| formula | symmetry | functional | result |
|---|---|---|---|
| La3Ru2Sn3 | C2/m | DFT-r2SCAN | interband ε2 (0.5 eV) 53; interband ε2 (0.75 eV) 42; interband ε2 (1 eV) 34; interband ε2 (1.25 eV) 28; interband ε2 (1.5 eV) 27; interband ε2 (2 eV) 21 |
| ULiCl4 | I41/a, #88 | r2SCAN+U | hole mass (in the ab plane) 32 m_e; hole mass (along c) 22 m_e |